DFT results

Crystal	Symmetry	Case	Theory	Remark	Axial hyperfine parameter b of ⁹¹Zr (defined by A∥ = a + 2b) [MHz]
ordered Hf0.5Zr0.5O2	Pc	(H_i + La_Hf) complex, polar orthorhombic phase, Hf and Zr in alternate (001) planes, charge -1, spin 1/2, about C1 symmetry, nucleus: Zr with 7 O at 2.03 to 2.30 Å, 3.53 Å from the atom with the most spin	PBEsol on HSE06 geometries	hardly checked against measurements for such a metal; this charge is never the stable one; the orbital term is left out, and may be large; the isotropic part lacks core polarization	-0.75
monoclinic zirconia	P21/c	Ba_Zr defect, charge -1, spin 1/2, about C1 symmetry, nucleus: Zr with 7 O at 2.01 to 2.74 Å, 2.74 Å from the atom with the most spin	HSE06	this charge is never the stable one; the isotropic part lacks core polarization	0.31